{"compound": "ClGePSn", "system": "freestanding sheet", "method": "PBEsol", "electron affinity [eV]": 4.4}
{"compound": "tin platinum selenide (SnPtSe4)", "system": "freestanding sheet, biaxial strain ε∥ = +0.75%", "method": "optB88-vdW", "electron affinity [eV]": 4.9}
{"compound": "hafnium sulfide (HfS3)", "system": "freestanding sheet", "method": "HSEsol", "electron affinity [eV]": 4.7}
{"compound": "Al2SeS", "system": "sheet", "method": "PBEsol", "electron affinity [eV]": 4.0}
{"compound": "Mo4Se7S", "system": "sheet, -1% biaxial strain in its plane", "method": "PW91", "remark": "doubtful", "electron affinity [eV]": 3.7}
{"compound": "vanadium oxide (V2O5)", "system": "freestanding sheet, uniaxially strained by +1.5% along a shortest lattice vector", "method": "PBE", "electron affinity [eV]": 6.7}
{"compound": "Sb3GaSe4Te2", "system": "sheet", "method": "PBE0@PBE", "remark": "doubtful", "electron affinity [eV]": 4.3}
{"compound": "HfNBr", "system": "sheet, +3% biaxial strain in its plane", "method": "PBE0@PBE", "electron affinity [eV]": 3.7}
{"compound": "lead zirconium bromide (PbZrBr6)", "system": "freestanding sheet, biaxial strain ε∥ = +1.5%", "method": "rSCAN", "electron affinity [eV]": 4.3}
{"compound": "W2S3Se", "system": "sheet", "method": "r²SCAN", "remark": "doubtful", "electron affinity [eV]": 3.7}
{"compound": "MoS2Se2W", "system": "freestanding sheet, biaxial strain ε∥ = +0.75%", "method": "HSE06@PBE", "electron affinity [eV]": 3.6}
{"compound": "Pt4SeS7", "system": "sheet, +0.5% biaxial strain in its plane", "method": "PBE", "remark": "doubtful", "electron affinity [eV]": 4.7}
{"compound": "magnesium tin oxide (MgSn2O3)", "system": "freestanding sheet", "method": "LDA", "electron affinity [eV]": 3.0}
{"compound": "GeS", "system": "freestanding sheet, uniaxially strained by +1.5% along a shortest lattice vector", "method": "PBE+D3", "electron affinity [eV]": 3.3}
{"compound": "bismuth chloride (BiCl3)", "system": "freestanding sheet", "method": "HSE06", "electron affinity [eV]": 4.3}
{"compound": "SSeZr", "system": "freestanding sheet", "method": "PBE", "electron affinity [eV]": 5.2}
{"compound": "GeS4Sb2", "system": "freestanding sheet", "method": "r²SCAN", "remark": "doubtful", "electron affinity [eV]": 6.0}
{"compound": "InSbSTe2", "system": "sheet", "method": "LDA", "remark": "doubtful", "electron affinity [eV]": 5.5}
{"compound": "SSe3W2", "system": "freestanding sheet", "method": "r²SCAN", "remark": "doubtful", "electron affinity [eV]": 3.6}
{"compound": "magnesium tin bromide (Mg2SnBr6)", "system": "freestanding sheet, biaxial strain ε∥ = -3%", "method": "LDA", "electron affinity [eV]": 3.8}
{"compound": "SSeSn", "system": "freestanding sheet", "method": "LDA", "electron affinity [eV]": 5.4}
{"compound": "tungsten molybdenum oxide (WMoO6)", "system": "freestanding sheet, biaxial strain ε∥ = -1.5%", "method": "PBEsol+U", "remark": "doubtful", "electron affinity [eV]": 7.4}
{"compound": "tin selenide (SnSe2)", "system": "freestanding sheet, biaxial strain ε∥ = -1.5%", "method": "PBEsol", "electron affinity [eV]": 5.1}
{"compound": "BCInO", "system": "freestanding sheet", "method": "HSE03", "remark": "doubtful", "electron affinity [eV]": 6.4}